Crystal & Case & Functional & Remark & log10 of the net rate per site in s⁻¹ at 150 °C, ignoring competing reactions & log10 of the net rate per site in s⁻¹ at 250 °C, ignoring competing reactions & log10 of the net rate per site in s⁻¹ at 350 °C, ignoring competing reactions \\
\hline
amorphous SiO$_{2}$ with 4.1 OH/nm² & reaction O-[C5H13O2Si]* + HfCp(NMe2)3 → O-Hf(C5H5)(NMe2)2* + [C5H13O2Si]NMe2 (HfCp(NMe2)3 = (cyclopentadienyl)tris(dimethylamido)hafnium) at a full inhibitor layer of trimethoxy(propyl)silane (bound by Si(nPr)(OMe)3 + H* → SiC5H13O2* + CH4O; 2.8 per nm²), supercell area 1.45 nm², p$_{gas}$ = 10 Pa & transition-state theory on rev-vdW-DF2//r2SCAN+rVV10 & not checked against measurements; from a constrained structure, not a true saddle; one patch of a glass that a learned potential made; the final products' energy is unknown; the slab has a lower form; with estimated vibrations & -53.7 & -44.4 & -38.1 \\